| compound | case | theory | remark | result |
|---|---|---|---|---|
| indium zinc oxide (amorphous, 5 In per 1 Zn) | In atom (bonded to 6 O at 2.12 to 2.41 Å), quenched structure 1, no defects | DFT (r2SCAN) | such values missed their lab check, which had only other elements; a learned potential made the glass | ¹¹⁵In C_Q -217 MHz; EFG asymmetry parameter η 0.71 |
| amorphous phase of In-Ga-Zn-O with 5:1:6 cation stoichiometry | In atom (bonded to 5 O; 3.29 Å from the defect) at interstitial H (charge +1; as a hydroxyl; nearest metals Zn at 2.5 Å, Zn at 2.6 Å, In at 2.7 Å, In at 3.0 Å and Zn at 3.3 Å) | DFT (r2SCAN) | such values missed their lab check, which had only other elements; a learned potential made the glass | ¹¹⁵In C_Q 204 MHz; EFG asymmetry parameter η 0.59 |
| amorphous phase of In-Ga-Zn-O with 4:2:3 cation stoichiometry | In atom (bonded to 5 O; to 6 O without the defect; 2.56 Å from the defect) at an O vacancy (charge 0; the missing O was bonded to 3 In and 1 Zn; nearest metals Zn at 1.8 Å, In at 2.1 Å, In at 2.6 Å, In at 2.7 Å and Ga at 3.1 Å) | DFT (r2SCAN) | such values missed their lab check, which had only other elements; a learned potential made the glass | ¹¹⁵In C_Q -203 MHz; EFG asymmetry parameter η 0.88 |
| amorphous In-Zn oxide (In:Zn = 1:1) | In atom (bonded to 5 O; to 6 O without the defect; 2.46 Å from the defect) at an O vacancy holding one H (charge -1; as H on metal; the missing O was bonded to 3 In and 1 Zn; nearest metals In at 1.7 Å, In at 2.3 Å, In at 2.5 Å, In at 2.5 Å and Zn at 3.5 Å) | HSE06 on r²SCAN geometries | such values missed their lab check, which had only other elements; a learned potential made the glass; it may ionize in a larger cell; metals trap two of the electrons, and in HSE06 such forms are almost never as stable as charge +1 | ¹¹⁵In C_Q -173 MHz |
| amorphous In-Ga-Zn oxide (In:Ga:Zn = 5:1:3) | In atom (with a share of the trapped electrons; neighbours O at 2.11, 2.14, 2.16 and 2.16 Å; nearest metal In at 2.80 Å; 5.32 Å from the defect) at interstitial H (charge -1; as a hydroxyl; nearest metals Ga at 2.4 Å, Ga at 2.6 Å, Zn at 2.6 Å, In at 2.7 Å and In at 2.8 Å) | DFT (r2SCAN) | such values missed their lab check, which had only other elements; a learned potential made the glass; it may ionize in a larger cell; metals trap two of the electrons, and in HSE06 such forms are almost never as stable as charge +1; includes a lasting rearrangement of the glass | ¹¹⁵In C_Q 211 MHz; EFG asymmetry parameter η 0.34 |
| InGaZnO4 quenched into the amorphous state at 270 K ps⁻¹ | In atom (bonded to 4 O and 1 H; to 5 O without the defect; 1.78 Å from the defect) at interstitial H (charge -1; as H on metal; nearest metals Zn at 1.7 Å, In at 1.8 Å, Ga at 2.5 Å, Zn at 3.3 Å and Zn at 3.3 Å) | DFT (r2SCAN) | such values missed their lab check, which had only other elements; a learned potential made the glass; usually not the lowest form at this charge; the sign means little, as η is near 1 | ¹¹⁵In C_Q -174 MHz; EFG asymmetry parameter η 0.93 |
| amorphous phase of In-Ga-Zn-O with 2:2:1 cation stoichiometry | In atom (bonded to 5 O at 2.09 to 2.21 Å), quenched structure 2, no defects | DFT (r2SCAN) | such values missed their lab check, which had only other elements; a learned potential made the glass | ¹¹⁵In C_Q -161 MHz; EFG asymmetry parameter η 0.37 |
| amorphous phase of In-Ga-Zn-O with 4:1:1 cation stoichiometry | In atom (bonded to 5 O at 2.04 to 2.23 Å), quenched structure 4, no defects | HSE06 on r²SCAN geometries | such values missed their lab check, which had only other elements; a learned potential made the glass | ¹¹⁵In C_Q -219 MHz |
| amorphous In-Ga-Zn oxide (In:Ga:Zn = 1:1:4) | In atom (bonded to 6 O; 3.07 Å from the defect) at interstitial H (charge +1; as a hydroxyl; nearest metals Zn at 2.4 Å, Zn at 2.4 Å, Zn at 2.5 Å, Zn at 2.7 Å and Zn at 2.8 Å) | LAK on r²SCAN geometries | such values missed their lab check, which had only other elements; a learned potential made the glass | ¹¹⁵In C_Q 278 MHz |
| amorphous In-Ga-Zn oxide (In:Ga:Zn = 2:1:3) | In atom (bonded to 5 O; 3.21 Å from the defect) at interstitial H (charge -1; as a hydroxyl; nearest metals Zn at 2.5 Å, Zn at 2.5 Å, Zn at 2.6 Å, In at 2.7 Å and In at 2.7 Å) | HSE06 on r²SCAN geometries | such values missed their lab check, which had only other elements; a learned potential made the glass; metals trap two of the electrons, and in HSE06 such forms are almost never as stable as charge +1; includes a lasting rearrangement of the glass | ¹¹⁵In C_Q 300 MHz |
| amorphous phase of In-Ga-Zn-O with 1:4:1 cation stoichiometry | In atom (with a share of the trapped electrons; neighbours O at 2.11, 2.23, 2.27 and 2.46 Å; nearest metal Ga at 2.66 Å; 4.24 Å from the defect) at interstitial H (charge -1; as a hydroxyl; nearest metals Ga at 2.4 Å, Ga at 2.5 Å, Ga at 2.9 Å, In at 3.1 Å and Ga at 3.3 Å) | DFT (r2SCAN) | such values missed their lab check, which had only other elements; a learned potential made the glass; metals trap two of the electrons, and in HSE06 such forms are almost never as stable as charge +1 | ¹¹⁵In C_Q -432 MHz; EFG asymmetry parameter η 0.17 |
| amorphous In-Ga-Zn oxide (In:Ga:Zn = 2:3:1) | In atom (with a share of the trapped electrons; neighbours O at 2.19, 2.21, 2.35 and 2.39 Å; nearest metal Ga at 2.83 Å; 3.14 Å from the defect) at interstitial H (charge -1; as a hydroxyl; nearest metals Ga at 2.5 Å, Ga at 2.6 Å, Ga at 2.6 Å, In at 2.9 Å and In at 2.9 Å) | LAK on r²SCAN geometries | such values missed their lab check, which had only other elements; a learned potential made the glass; it may ionize in a larger cell; metals trap two of the electrons, and in HSE06 such forms are almost never as stable as charge +1; the sign means little, as η is near 1 | ¹¹⁵In C_Q -290 MHz; EFG asymmetry parameter η 0.98 |
| amorphous phase of In-Ga-Zn-O with 3:1:2 cation stoichiometry | In atom (bonded to 5 O; 3.85 Å from the defect) at interstitial H (charge -1; as H on metal; nearest metals In at 1.8 Å, In at 2.1 Å, Zn at 2.6 Å, Ga at 3.1 Å and In at 3.2 Å) | HSE06 on r²SCAN geometries | such values missed their lab check, which had only other elements; a learned potential made the glass; usually not the lowest form at this charge | ¹¹⁵In C_Q -357 MHz |
| amorphous In-Ga oxide (In:Ga = 2:1) | In atom (bonded to 6 O at 2.14 to 2.35 Å), defect-free, quenched sample 2 | DFT (r2SCAN) | such values missed their lab check, which had only other elements; a learned potential made the glass | ¹¹⁵In C_Q 241 MHz; EFG asymmetry parameter η 0.30 |
| amorphous In-Ga-Zn oxide (In:Ga:Zn = 2:1:1) | In atom (bonded to 5 O; 2.15 Å from the defect) at an O vacancy (charge +2; the missing O was bonded to 2 In, 1 Ga and 1 Zn; nearest metals In at 2.1 Å, Zn at 2.4 Å, Ga at 2.4 Å, In at 2.7 Å and In at 3.5 Å) | DFT (r2SCAN) | such values missed their lab check, which had only other elements; a learned potential made the glass; the structure isn't a minimum in HSE06 | ¹¹⁵In C_Q 135 MHz; EFG asymmetry parameter η 0.71 |
| glassy In2O3 | In atom (bonded to 6 O; to 5 O without the defect; 2.87 Å from the defect) at interstitial H (charge -1; as a hydroxyl; nearest metals In at 2.7 Å, In at 2.9 Å, In at 2.9 Å, In at 3.0 Å and In at 3.2 Å) | LAK on r²SCAN geometries | such values missed their lab check, which had only other elements; a learned potential made the glass; the structure isn't a minimum in HSE06; it may ionize in a larger cell; metals trap two of the electrons, and in HSE06 such forms are almost never as stable as charge +1; includes a lasting rearrangement of the glass; the sign means little, as η is near 1 | ¹¹⁵In C_Q 109 MHz |